DFT results

| crystal | space group | case | functional | lowest optical phonon at the zone centre (negative if imaginary) [cm⁻¹] |
|---|---|---|---|---|
| TiS | P63/mmc | -2.4% biaxial strain in the (10-10) plane, other dimensions held | LDA | 284.9 |